{"compound": "Sb2AsPO10", "space_group": "C2", "system": "Bi substituting for Sb, 1 in 4", "method": "LDA", "remark": "doubtful: it includes the strain energy of another functional's geometry", "substitution energy E_sub [eV]": 2.23}
{"compound": "WNbO4(010)", "space_group": "Cmmm", "system": "7.0 Å film", "method": "PBEsol", "average nearest-neighbor distance [Å]": 1.942, "geometric slab thickness excluding atomic radii [Å]": 6.867, "minimum distance between any two atoms [Å]": 1.871}
{"compound": "monoclinic CoGe(100)", "system": "17.1 Å film", "method": "PBE", "vacuum work function [eV]": 4.47}
{"compound": "SrAg2AlSb", "space_group": "I4mm", "method": "LDA", "electronic density of states near the Fermi level (within about 0.2 eV) [states/eV per atom]": 0.284}
{"compound": "HgGeSb2", "space_group": "R3m", "system": "Sb-site Si (next to 3 Ge and 1 Hg), 7.14% Si", "method": "LDA", "electronic density of states near the Fermi level (within about 0.4 eV) [states/eV per atom]": 0.325}
{"compound": "FePdPb4", "space_group": "I422", "method": "EAM (force field)", "remark": "doubtful: it relaxed to a cell whose proportions differ from the given one's by over 8%", "shear modulus (VRH average) [GPa]": 12.82, "Young's modulus (Voigt–Reuss–Hill average) [GPa]": 36.06, "C11 [GPa]": 75.53, "C12 [GPa]": 67.45, "C13 [GPa]": 54.94, "C33 [GPa]": 76.30}
{"compound": "SnGe9", "space_group": "Cm", "system": "neutral Ge vacancy (site 6 of 9), 30-atom cell, Sn-rich", "method": "MACE-MPA-0 (machine-learned potential)", "ΔEf [eV]": 1.72}
{"compound": "TaNiSi", "space_group": "F-43m", "system": "neutral Ni-on-Ta antisite, 24-atom cell, from the pure elements", "method": "MACE-MPA-0 (machine-learned potential)", "ΔEf [eV]": 0.65}